crystal, case, method, remark, result
isolated system of one neutral scandium atom and one neutral platinum atom, "most stable electronic state found, E = 0 for the dissociated atoms", scalar-relativistic LDA, "not checked against measurements; lacks spin-orbit coupling, which matters here", V(r = 1 Å) 138.3 eV; V(r = 1.1 Å) 82.97 eV; V(r = 1.2 Å) 48.74 eV; V(r = 1.3 Å) 27.34 eV; V(r = 1.4 Å) 13.82 eV; V(r = 1.5 Å) 5.308 eV
isolated system of one neutral lanthanum atom and one neutral bismuth atom, "most stable electronic state found, E = 0 for the dissociated atoms", scalar-relativistic MP2, "not checked against measurements; lacks spin-orbit coupling, which matters here", V(r = 1.2 Å) 178.6 eV; V(r = 1.3 Å) 123.3 eV; V(r = 1.4 Å) 86.16 eV; V(r = 1.5 Å) 60.42 eV; V(r = 1.6 Å) 42.20 eV; V(r = 1.8 Å) 19.87 eV
isolated system of one neutral helium atom and one neutral nitrogen atom, "most stable electronic state found, E = 0 for the dissociated atoms", scalar-relativistic LDA, not checked against measurements, V(r = 0.6 Å) 20.65 eV; V(r = 0.7 Å) 11.20 eV; V(r = 0.8 Å) 6.674 eV; V(r = 0.9 Å) 4.512 eV; V(r = 1 Å) 3.476 eV; V(r = 1.1 Å) 2.978 eV
isolated system of one neutral beryllium atom and one neutral iron atom, "most stable electronic state found, E = 0 for the dissociated atoms", scalar-relativistic CCSD(T), not checked against measurements, V(r = 1.6 Å) 1.560 eV; V(r = 1.8 Å) 0.459 eV; V(r = 2 Å) 0.078 eV
an isolated pair of neutral Be and Y atoms, "lowest electronic state found, relative to the separate atoms", scalar-relativistic r²SCAN, not checked against measurements, V(r = 1.4 Å) 7.820 eV; V(r = 1.5 Å) 5.560 eV; V(r = 1.6 Å) 3.973 eV; V(r = 1.8 Å) 1.948 eV; V(r = 2 Å) 0.430 eV; V(r = 2.2 Å) -0.443 eV
isolated system of one neutral barium atom and one neutral lead atom, "most stable electronic state found, E = 0 for the dissociated atoms", scalar-relativistic MP2, not checked against measurements, V(r = 0.45 Å) 6717.9 eV; V(r = 0.5 Å) 4892.1 eV; V(r = 0.6 Å) 2719.3 eV; V(r = 0.8 Å) 978.5 eV; V(r = 0.9 Å) 617.5 eV; V(r = 1 Å) 394.4 eV
isolated system of one neutral rubidium atom and one neutral cesium atom, "most stable electronic state found, E = 0 for the dissociated atoms", scalar-relativistic PBE0, not checked against measurements, V(r = 3.75 Å) -0.254 eV
an isolated pair of neutral I and Bi atoms, "lowest electronic state found, relative to the separate atoms", scalar-relativistic LDA, "not checked against measurements; lacks spin-orbit coupling, which matters here", V(r = 1.2 Å) 164.5 eV; V(r = 1.3 Å) 110.1 eV; V(r = 1.4 Å) 74.40 eV; V(r = 1.5 Å) 50.41 eV; V(r = 1.6 Å) 33.91 eV; V(r = 1.8 Å) 14.28 eV
isolated system of one neutral helium atom and one neutral barium atom, "most stable electronic state found, E = 0 for the dissociated atoms", scalar-relativistic r²SCAN, not checked against measurements, V(r = 3.75 Å) 0.085 eV; V(r = 4 Å) 0.080 eV
isolated system of one neutral nitrogen atom and one neutral xenon atom, "most stable electronic state found, E = 0 for the dissociated atoms", scalar-relativistic PBE0, not checked against measurements, V(r = 1.8 Å) 2.576 eV; V(r = 2 Å) 1.973 eV; V(r = 2.2 Å) 1.364 eV; V(r = 2.4 Å) 0.744 eV; V(r = 2.6 Å) 0.390 eV; V(r = 2.8 Å) 0.196 eV
isolated system of one neutral sulfur atom and one neutral chromium atom, "most stable electronic state found, E = 0 for the dissociated atoms", scalar-relativistic PBE0, not checked against measurements, V(r = 1.1 Å) 40.88 eV; V(r = 1.2 Å) 25.82 eV; V(r = 1.3 Å) 15.49 eV; V(r = 1.4 Å) 8.720 eV; V(r = 1.5 Å) 4.276 eV; V(r = 1.6 Å) 1.165 eV
an isolated pair of neutral Ta and Os atoms, "lowest electronic state found, relative to the separate atoms", scalar-relativistic ωB97M-V, "not checked against measurements; lacks spin-orbit coupling, which matters here", V(r = 1.1 Å) 159.9 eV; V(r = 1.2 Å) 94.37 eV; V(r = 1.3 Å) 54.41 eV; V(r = 1.4 Å) 29.95 eV; V(r = 1.5 Å) 15.06 eV; V(r = 1.6 Å) 6.164 eV
isolated system of one neutral sodium atom and one neutral zinc atom, "most stable electronic state found, E = 0 for the dissociated atoms", scalar-relativistic PBE0, not checked against measurements, V(r = 2.8 Å) -0.022 eV
isolated system of one neutral nickel atom and one neutral lead atom, "most stable electronic state found, E = 0 for the dissociated atoms", scalar-relativistic Hartree-Fock, not checked against measurements, V(r = 0.35 Å) 8093.8 eV; V(r = 0.4 Å) 5541.4 eV; V(r = 0.45 Å) 3922.9 eV; V(r = 0.5 Å) 2829.5 eV; V(r = 0.6 Å) 1498.8 eV; V(r = 0.7 Å) 836.0 eV
isolated system of one neutral sodium atom and one neutral iodine atom, "most stable electronic state found, E = 0 for the dissociated atoms", scalar-relativistic ωB97M-V, not checked against measurements, V(r = 0.2 Å) 10335.3 eV; V(r = 0.25 Å) 6373.3 eV; V(r = 0.3 Å) 4236.7 eV; V(r = 0.35 Å) 2958.2 eV; V(r = 0.4 Å) 2104.1 eV; V(r = 0.45 Å) 1520.5 eV
isolated system of one neutral ruthenium atom and one neutral barium atom, "most stable electronic state found, E = 0 for the dissociated atoms", scalar-relativistic CCSD(T), not checked against measurements, V(r = 0.35 Å) 9071.1 eV; V(r = 0.4 Å) 6276.0 eV; V(r = 0.45 Å) 4534.9 eV; V(r = 0.5 Å) 3361.5 eV; V(r = 0.6 Å) 1903.1 eV; V(r = 0.7 Å) 1100.0 eV
an isolated pair of neutral As and Pd atoms, "lowest electronic state found, relative to the separate atoms", scalar-relativistic PBE0, not checked against measurements, V(r = 1.3 Å) 38.71 eV; V(r = 1.4 Å) 23.26 eV; V(r = 1.5 Å) 13.53 eV; V(r = 1.6 Å) 7.379 eV; V(r = 1.8 Å) 1.071 eV; V(r = 2 Å) -1.240 eV
isolated system of one neutral beryllium atom and one neutral cesium atom, "most stable electronic state found, E = 0 for the dissociated atoms", scalar-relativistic MP2, not checked against measurements, V(r = 1.5 Å) 11.14 eV; V(r = 1.6 Å) 8.202 eV; V(r = 1.8 Å) 4.872 eV; V(r = 2 Å) 3.339 eV; V(r = 2.2 Å) 2.203 eV; V(r = 2.4 Å) 1.407 eV
isolated system of one neutral chromium atom and one neutral rhodium atom, "most stable electronic state found, E = 0 for the dissociated atoms", scalar-relativistic ωB97M-V, not checked against measurements, V(r = 0.25 Å) 10992.0 eV; V(r = 0.3 Å) 7146.6 eV; V(r = 0.35 Å) 4787.1 eV; V(r = 0.4 Å) 3340.0 eV; V(r = 0.45 Å) 2394.3 eV; V(r = 0.5 Å) 1759.5 eV
isolated system of one neutral oxygen atom and one neutral osmium atom, "most stable electronic state found, E = 0 for the dissociated atoms", scalar-relativistic ωB97M-V, not checked against measurements, V(r = 0.2 Å) 9487.3 eV; V(r = 0.25 Å) 5830.5 eV; V(r = 0.3 Å) 3779.9 eV; V(r = 0.35 Å) 2518.5 eV; V(r = 0.4 Å) 1735.6 eV; V(r = 0.45 Å) 1234.0 eV
isolated system of one neutral manganese atom and one neutral bismuth atom, "most stable electronic state found, E = 0 for the dissociated atoms", scalar-relativistic LDA, not checked against measurements, V(r = 0.8 Å) 479.0 eV; V(r = 0.9 Å) 299.6 eV
isolated system of one neutral neon atom and one neutral vanadium atom, "most stable electronic state found, E = 0 for the dissociated atoms", scalar-relativistic r²SCAN, not checked against measurements; r2SCAN's free V atom has a configuration that isn't the lowest in CCSD(T), V(r = 0.7 Å) 164.6 eV; V(r = 0.8 Å) 104.7 eV; V(r = 0.9 Å) 69.60 eV; V(r = 1 Å) 46.66 eV; V(r = 1.1 Å) 30.49 eV; V(r = 1.2 Å) 19.54 eV
isolated system of one neutral indium atom and one neutral tungsten atom, "most stable electronic state found, E = 0 for the dissociated atoms", scalar-relativistic PBE0, not checked against measurements, V(r = 0.4 Å) 8042.4 eV; V(r = 0.45 Å) 5546.3 eV; V(r = 0.5 Å) 3936.5 eV; V(r = 0.6 Å) 2138.9 eV; V(r = 0.7 Å) 1224.9 eV; V(r = 0.8 Å) 718.1 eV
isolated system of one neutral nitrogen atom and one neutral copper atom, "most stable electronic state found, E = 0 for the dissociated atoms", scalar-relativistic Hartree-Fock, not checked against measurements, V(r = 0.4 Å) 816.8 eV; V(r = 0.45 Å) 570.5 eV; V(r = 0.5 Å) 401.4 eV; V(r = 0.6 Å) 209.3 eV; V(r = 0.7 Å) 117.5 eV; V(r = 0.8 Å) 69.82 eV